First-principles data

According to DFT (PBE), a thin (001)-oriented layer of Au (ca. 10 Å thick, outermost gold exchanged for copper) has a nearest-neighbor distance averaged over all atoms of 2.704 Å, a thickness d from the bottommost to the topmost atom of 7.546 Å and a d_NN between a substituted site and the rest of the film of 2.646 Å.
At the DFT (PBE) level, the (10-10) MnBi surface (#194) (14.9 Å thick layer) shows a nearest-neighbor distance averaged over all atoms of 2.831 Å, a height difference between the highest and lowest nuclei in the film of 13.67 Å and a shortest interatomic distance of 2.755 Å.
At the PBE+D3(BJ) level, a 2D form of PdTa2N3Br3 (#8) (1L nanosheet) shows a nearest-neighbor distance averaged over all atoms of 2.141 Å, a thickness d from the bottommost to the topmost atom of 3.336 Å, a lattice constant a of 3.240 Å and a cell parameter along the b axis of 17.70 Å.
According to rev-vdW-DF2, a 2D form of SnGeS2 (#26) (1L nanosheet) has a nearest-neighbor distance averaged over all atoms of 2.481 Å, a thickness d from the bottommost to the topmost atom of 2.795 Å, a lattice constant a of 3.857 Å and a cell parameter along the b axis of 4.291 Å.
According to PBE+D3(BJ), a 2D form of HfTiSe2Te2 (#10) (1L nanosheet) has a nearest-neighbor distance averaged over all atoms of 2.663 Å, a thickness d from the bottommost to the topmost atom of 3.747 Å, a lattice constant a of 3.668 Å and a cell parameter along the b axis of 6.416 Å.
According to r2SCAN meta-GGA, the (001) scheelite-type ThGeO4 surface (11.5 Å thick layer) has a nearest-neighbor distance averaged over all atoms of 1.864 Å, a height difference between the highest and lowest nuclei in the film of 10.35 Å and a shortest interatomic distance of 1.752 Å.
According to DFT (PBEsol), the (001) orthorhombic CrB surface (8.7 Å thick layer) (remark: doubtful) has a nearest-neighbor distance averaged over all atoms of 1.932 Å, a height difference between the highest and lowest nuclei in the film of 7.251 Å and a shortest interatomic distance of 1.742 Å.
At the DFT (PBE) level, the (10-10) SrCu4As2 surface (#166) (6.1 Å thick layer) shows a nearest-neighbor distance averaged over all atoms of 2.492 Å, a height difference between the highest and lowest nuclei in the film of 6.579 Å and a shortest interatomic distance of 2.344 Å.
At the DFT (PBEsol) level, the (010) Nb2GeS surface (#44) (3.5 Å thick layer) shows a nearest-neighbor distance averaged over all atoms of 2.419 Å, a height difference between the highest and lowest nuclei in the film of 4.968 Å and a shortest interatomic distance of 2.381 Å.
According to DFT (PBE), the (010) BaAg2SnSe4 surface (#23) (3.9 Å thick layer) has a nearest-neighbor distance averaged over all atoms of 2.621 Å, a height difference between the highest and lowest nuclei in the film of 2.746 Å and a shortest interatomic distance of 2.507 Å.
According to DFT (PBEsol), the (11-20) NiAs-type PtPb surface (8.6 Å thick layer) has a nearest-neighbor distance averaged over all atoms of 2.739 Å, a height difference between the highest and lowest nuclei in the film of 6.745 Å and a shortest interatomic distance of 2.720 Å.
At the DFT (PBE) level, the (11-20) Ga3P2As surface (#156) (7.9 Å thick layer) shows a nearest-neighbor distance averaged over all atoms of 2.377 Å, a height difference between the highest and lowest nuclei in the film of 6.670 Å and a shortest interatomic distance of 2.344 Å.